Simulation summary

Task: estimate the DFT-PBEsol result for trigonal GaSiIO₆ (P312).
Answer: single-crystal elastic constant C13 149.4 GPa, single-crystal elastic constant C33 318.3 GPa, single-crystal elastic constant C44 110.7 GPa, Poisson's ratio (Hill) 0.319, longitudinal sound speed in the polycrystalline material 7.586 km/s and shear sound speed (polycrystalline) 3.910 km/s